Calculated properties

PBEsol on r2SCAN+rVV10 geometries gives perovskite BaZrO<sub>3</sub>:Y,F (1 Y_Zr + 1 F_O per 8 f.u.) (most favorable arrangement found, cell and ions relaxed, space group Cm (No. 8), referred to pseudo-cubic axes a ≤ b ≤ c) (remark: not checked against measurements) a mean Born effective charge of Y along a of 3.80 e, a mean Born effective charge of Y along b of 4.71 e, a mean Born effective charge of Y along c of 4.71 e, a mean Born effective charge of O along a of -2.78 e, a mean Born effective charge of O along b of -2.91 e and a mean Born effective charge of O along c of -2.91 e.